DFT results

rhombohedral ZrNbC2 in R-3m by PBEsol -> formation energy per atom -0.81 eV/atom
orthorhombic HfTiVN3 in Imm2 by PBEsol (remark: without LO-TO splitting) -> maximum zone-center phonon frequency (no LO-TO splitting) 608 1/cm
orthorhombic ordered K0.5Na2.5H2F in Cmmm by HSE06 -> directional harmonic mean hole mass ⟨1/mh*⟩⁻¹ 1.398 m0
monoclinic V10AgAu in C2/m by HSE06 -> theoretical electronic band gap 0.00 eV